When NH$_{2}$ on a (2×2)-O overlayer at fcc hollows on Pt(111), θ_O = 1/4 ML (intact molecule, surface coverage 0.94 nm^-2) is calculated with r2SCAN+rVV10, the d$_{min}$(N_ads-Pt_surf) is 2.05 Å and the largest-magnitude change in N-H bond length on adsorption (signed) is -0.011 Å.